Computed values

compound & space group & case & functional & result \\
\hline
zinc-blende CdTe & F-43m & As on Te's site next to a vacancy of Te & r2SCAN & E$_{b}$ for (As$_\text{Te}$–V$_\text{Te}$)$^{•}$ from As$_\text{Te}$′ + V$_\text{Te}^{••}$ (positive means attraction) 0.60 eV \\
wurtzite ZnO & #186 & vacancy–vacancy defect pair (VZn–VO) & HSE06 & E$_{b}$ for (V$_\text{O}$–V$_\text{Zn}$)$^{••}$ from V$_\text{O}^{••}$ + V$_\text{Zn}^{×}$ (positive means attraction) 1.35 eV; E$_{b}$ for (V$_\text{O}$–V$_\text{Zn}$)$^{•}$ from V$_\text{O}^{••}$ + V$_\text{Zn}$′ (positive means attraction) 2.06 eV; E$_{b}$ for (V$_\text{O}$–V$_\text{Zn}$)$^{×}$ from V$_\text{O}^{••}$ + V$_\text{Zn}$′′ (positive means attraction) 2.71 eV \\